Computed values

Q: What does optB86b-vdW on r2SCAN geometries give for the point defect In$_{\mathrm{C}}$ in NbC (Fm-3m) (chemical potentials bounded by the elemental phases or spontaneous vacancy formation, competing compounds not considered) (remark: not checked against measurements)?
A: The dissolution energy of In from bulk In (Nb-rich) is 6.69 eV and the dissolution energy of In from bulk In (C-rich) is 6.81 eV.

Q: What does r2SCAN+rVV10 give for the band of the rock of CH3 bonded to Si (mixed with the antisymmetric Si-C stretch of CH3 bonded to Si; bend of SH bonded to Ge; the 2nd highest in wavenumber of 3 such; 2 modes per cell) at the reacting site after the step S-H* + SiMe3(NMe2) → S-SiMe3* + HNMe2 on Ge(100)-(2×1), with one SH and one H on each dimer, and every SH on the same side of the row (1.3 nm² cell) (remark: the product may have lower forms)?
A: The min. harmonic freq. in the band is 754 cm^-1 and the highest harmonic frequency in the band is 759 cm^-1.

Q: What does rev-vdW-DF2 give for the HCO/Ir(100) adsorption system (remark: this method missed its lab check)?
A: The formation energy referenced to gas-phase CH$_4$, H$_2$O and H$_2$ is 0.74 eV.

Task: estimate the result of a mean-field microkinetic model on rev-vdW-DF2 (worse than guessing on published processes) for thermal atomic layer deposition of Co on Co(0001) from Co$_2$(CO)$_8$ and N$_2$O, with Co$_2$(CO)$_8$ dosed first (doses: 10 Pa for 2 s then 100 Pa for 10 s, with 5 s purges) (remark: this model missed its lab check; may miss an oxide, with no Hubbard U; the model has no sink for the precursor's carbon, so any that stays limits growth; no sign that the precursor is stable; the film may be impure).
Answer: high-temperature end of the ALD window for a scan from 50 to 400 °C 50 °C

Task: estimate the LAK on r2SCAN geometries result for a Ga atom (bonded to 4 O and 1 H; to 4 O without the defect; 1.75 Å from the defect) at interstitial H (charge -1; as H on metal; nearest metals Ga at 1.7 Å, Ga at 1.8 Å, Ga at 2.7 Å, Ga at 2.9 Å and Zn at 3.2 Å) in amorphous InGaZnO_x (In/Ga/Zn molar ratio 1/4/1) (remark: such values missed their lab check; a learned potential made the glass; usually not the lowest form at this charge).
Answer: ⁷¹Ga quadrupole coupling C_Q (eQV_zz/h) 9.6 MHz

Task: estimate the r2SCAN with HSE06 band edges result for the point defect Ag$_{\mathrm{C}}$ in Si$_2$CN$_4$ (Aea2) (remark: a further charge may be stable).
Answer: most positive stable charge 1 e and lowest stable defect charge state -3 e

Task: estimate the PBEsol ΔSCF on r2SCAN+rVV10 geometries result for an N atom (in C4H12N2Sn; bonded to 2 C and Sn) of the adsorbed product of the step O-H* + O-Sn(NMe2)3* → (O)2Sn(NMe2)2* + HNMe2 (earlier: Sn(NMe2)4 binds at O-H and loses NMe2 as HNMe2) on hydroxylated rutile SnO$_2$(110) with terminal OH groups at 4.7 per nm² and bridging OH groups at 4.7 per nm² (adsorbate coverage of 0.78 per nm²) (remark: not checked against measurements; the product may have lower forms).
Answer: N 1s binding energy shift with respect to N bound to 2 C and one Sn in gas-phase TDMASn 0.21 eV

Q: What does r2SCAN-D4/SMD//B3LYP-D4 give for the acetic-acid-assisted wet-etch step in which water cleaves the Si-O bond of Si(OSiH$_3$)$_3$-OH, a cluster representing SiO$_2$ (explicit solvation by 3 further H2O, 1 mol dm⁻³ etchant, by an associative mechanism) (remark: this method missed its lab check; the change with temperature is unreliable)?
A: The log10(k$_{Eyring}$/s⁻¹) per bond at 80 °C with 1 mol/L etchant is 2.6.

Task: estimate the HSE06-D3(BJ)//r2SCAN+rVV10 result for the etch step (*O)2Si(OH)2 + H2O(g) → (*O)Si(OH)3 + *OH (H2O breaking the Si-O back bond; once the site has reacted with 1 H2O) on amorphous SiO$_2$ surface with 1.4 free OH/nm² (at the Si atom initially coordinated to four O atoms at 1.61, 1.62, 1.63 and 1.63 Å, breaking the 1.63 Å bond, 1.45 nm² supercell) (remark: r2SCAN+rVV10 missed its lab check on barriers; a higher saddle may lie on the way; one patch of a glass that a learned potential made; one site of one small amorphous model; the surface is metastable, as it has a lower form).
Answer: forward barrier from the adsorbed state 1.45 eV, transition-state energy minus the sum of the isolated reactant energies 0.85 eV and backward barrier 1.07 eV

Q: What does HSE06 (partly with r2SCAN force constants) + T-matrix and Boltzmann transport give for the point defect La$_{\mathrm{B}}$ in zinc-blende BP (F-43m) (q = +1, S = 1/2, La relaxed off-site, no electron-phonon scattering) (remark: the same calculation in r2SCAN missed its lab check on dopants that give free carriers; leaves out scattering by the defect's spin or reorientation; rough, as it's largely extrapolated to long waves; rough, as its electronic state depends on the k-points)?
A: The lattice thermal conductivity κ$_L$ (300 K, 1e21 defects/cm³) is 21.4 W m-1 K-1.

Task: estimate the r2SCAN+rVV10//rev-vdW-DF2 result for the reaction Ru(acac)3* → Ru(acac)2* + acac* on Al-terminated RuAl(100) precovered with 2.5 CH3 per nm² (1.61 nm² cell, acac: acetylacetonate) (remark: the same calculation in rev-vdW-DF2 missed its lab check on clean surfaces' barriers; DFT didn't follow the whole path).
Answer: activation energy from the adsorbed reactant 0.17 eV

Q: What does r2SCAN+rVV10//rev-vdW-DF2 give for gaseous CuC14F21H12O8P2 in the saturated vapor over solid Cu2(C6H6F9O3P)4(O2CCF3)2 (C6H6F9O3P has SMILES FC(F)(F)COP(OCC(F)(F)F)OCC(F)(F)F) (molecular crystal, P21/c, Z = 2 (primitive cell), ordered model of the disordered structure) (remark: the same calculation in rev-vdW-DF2 missed its lab check on differences between like compounds; melting and decomposition are ignored; a very soft mode may overstate the entropy and pressure)?
A: The vapour-phase mole fraction at the temperature where the vapour pressure reaches 1 Torr is 1.